Simulation summary

At the DFT-LDA level, Fe₃Co₂Ni in P4/mmm shows a min. optical phonon freq. at Γ (imag. as negative) of 147.1 1/cm. At the r2SCAN meta-GGA level, Heusler TiFe2Sn in Fm-3m (-0.8% biaxial strain in the (001) plane) shows a min. optical phonon freq. at Γ (imag. as negative) of 237.6 1/cm. At the PBE+D3(BJ) level, Hf₂ZrSe₆ in P3̄m1 (+1.6% biaxial strain in the (0001) plane) shows a min. optical phonon freq. at Γ (imag. as negative) of 20.70 1/cm. At the PET-MAD-S 1.6 (machine-learned potential) level, Sc₅AlN₆ in P2/m shows a min. optical phonon freq. at Γ (imag. as negative) of 174.1 1/cm. According to DFT (PBE), In3GaSbP3 in R3m (-1.5% biaxial strain in the (0001) plane) has a min. optical phonon freq. at Γ (imag. as negative) of 53.13 1/cm. According to MACE-MPA-0+D3(BJ) (machine-learned potential), MoSSe in P6̄m2 (-1% biaxial strain in the (0001) plane) has a min. optical phonon freq. at Γ (imag. as negative) of 19.51 1/cm. At the MACE-MPA-0 (machine-learned potential) level, HfGe2SnO8 in P-4m2 shows a min. optical phonon freq. at Γ (imag. as negative) of -55.16 1/cm. At the DFT (PBE) level, CaZn₃Se₄ in Amm2 shows a min. optical phonon freq. at Γ (imag. as negative) of 16.60 1/cm. According to DFT (PBEsol), HZO (HfZrO₄) in Cmmm has a min. optical phonon freq. at Γ (imag. as negative) of 108.0 1/cm. According to DFT (PBEsol), Mg₃SeTe₂ in P3m1 has a min. optical phonon freq. at Γ (imag. as negative) of 22.85 1/cm. According to DFT (PBE), Hg₂Be₂S₃Se in P3m1 has a min. optical phonon freq. at Γ (imag. as negative) of 17.62 1/cm. According to MACE-MPA-0 (machine-learned potential), cubic lead zirconate in Pm3̄m has a min. optical phonon freq. at Γ (imag. as negative) of -131.2 1/cm. According to PET-OMat-S (machine-learned potential), AuIn₃ in C2/m (remark: doubtful) has a min. optical phonon freq. at Γ (imag. as negative) of 36.45 1/cm. At the MACE-MPA-0 (machine-learned potential) level, PdFe₂Pt₄Ni₅ in Pmm2 shows a min. optical phonon freq. at Γ (imag. as negative) of 67.59 1/cm. According to RPBE, HgAs₂O₆ in P3̄1m has a min. optical phonon freq. at Γ (imag. as negative) of 89.71 1/cm. In experiments on SiO2 (amorphous), the electronic permittivity is 2.13. In experiments on SiO2 (amorphous, silica glass), the refractive index is 1.459 (fibre). At the DFT (PBEsol) level, orthorhombic tridymite (silica) in C222₁ shows a min. optical phonon freq. at Γ (imag. as negative) of 42.74 1/cm, a relative permittivity εr (electronic contribution, averaged over directions) of 2.214 and a mean long-wavelength refractive index of 1.488.